r2SCAN+rVV10 predicts that a vacuum-separated Hf0.5Zr0.5O2 (201) slab containing 8 cation planes and constructed from the antipolar orthorhombic structure (space group Pbca) (hkl relative to a 10.0 Å × 5.2 Å × 5.1 Å cell, alternating Hf and Zr cation planes, each surface covered with 6 H2O per 75 Å² cell) (remark: not checked against measurements; some molecules are loosely bound and turn easily; sensitive to the arrangement of H) has a bond length averaged over cation layer 7 counting inward from the surface with the higher vacuum level E_vac of 2.143 angstrom and a bond length averaged over cation layer 8 counting inward from the surface with the higher vacuum level E_vac of 2.115 angstrom.